Calculated properties

When Ti2CoPt [P2/m] is calculated with r2SCAN, the states at the Fermi level is 0.60 per eV per atom.
When intermetallic Sc₄Pt₃Au [R3̄m] is calculated with r2SCAN, the states at the Fermi level is 0.52 per eV per atom.
When GaSb₂O₆ [P4₂/mnm] is calculated with r2SCAN, the states at the Fermi level is 0.18 per eV per atom.
When the calcium silver germanide CaAg₂Ge [Cmc2₁] is calculated with r2SCAN, the states at the Fermi level is 0.34 per eV per atom.